Computed values

| crystal | space group | method | remark | E_mix (ref. Sn2Te2Se and Sn2Te2S, both R-3m) [meV per atom] |
|---|---|---|---|---|
| Sn4Te4SeS | P2/m | r2SCAN meta-GGA | doubtful: it includes the strain energy of another functional's geometry | 2.113 |